Calculated properties

| Crystal | Functional | Remark | Result |
|---|---|---|---|
| 4H-SiC–a-Y<sub>0.7</sub>La<sub>0.3</sub>O<sub>1.5</sub> interface | dielectric-dependent PBE0 | a learned potential made the glass | theoretical insulator bandgap E<sub>g</sub> 5.427 eV |
| IrSi on Si(100), with Zr segregation | r2SCAN with HSE06 band edges | this method failed its lab check | Φ<sub>Bn</sub> 0.53 eV; Φ<sub>Bp</sub> 0.59 eV |
| P-3m1 La2O2S(0001) on P212121 GeF2(101) | r2SCAN+rVV10 | - | interfacial work of separation 0.57 J/m^2; shortest nearest-neighbour distance across the interface 1.86 Å; interfacial dipole shift -0.50 eV |
| F-43m NiMnSb(111) on top of P6<sub>3</sub>/mmc Ti<sub>3</sub>AlC<sub>2</sub>(0001) | r2SCAN+rVV10 | - | interfacial work of separation 3.42 J/m^2; shortest nearest-neighbour distance across the interface 2.50 Å; ΔΦ (NiMnSb relative to Ti<sub>3</sub>AlC<sub>2</sub>) -0.28 eV |